1. NaMnP2O7 (space group P2_1, no. 4): r²SCAN+U 300 K effective density of valence-band states N_V 1.9e+20 cm^-3, energy separation to the next valence band of the same spin 0.25 eV, energy separation between the spin-up and spin-down valence-band maxima 0.79 eV
2. FeCoGaGe (space group F-43m): r²SCAN formation energy from the elements 0.05 eV per atom